First-principles data

CoNi<sub>3</sub>B<sub>4</sub> in Cm by optPBE-vdW => calculated electronic band gap 0.00 eV